Q: What does r2SCAN give for PbHo4C3 (P63/mmc) (remark: 4f moments left out)?
A: The net magnetic moment μ is 0.0 μB/atom.

Task: estimate the rev-vdW-DF2 result for SnIn2Se4 (Cccm).
Answer: net magnetic moment μ 0.0 μB/atom

Task: estimate the r2SCAN result for Zn3Fe (Pm-3m).
Answer: net magnetic moment μ 0.6 μB/atom

Task: estimate the r2SCAN result for Fe12Tb2P7 (Pm) (remark: 4f moments left out; the magnetic order is undecided).
Answer: net magnetic moment μ 0.2 μB/atom

Task: estimate the HSE06 result for CdCa2P2 (Cmc21).
Answer: net magnetic moment μ 0.0 μB/atom

Task: estimate the r2SCAN result for BeZn2O3 (Imm2).
Answer: net magnetic moment μ 0.0 μB/atom

Q: What does PBEsol give for GaNiBa2 (R3m)?
A: The net magnetic moment μ is 0.0 μB/atom.

Task: estimate the r2SCAN+rVV10 result for Ge2Te3 (Cc).
Answer: net magnetic moment μ 0.0 μB/atom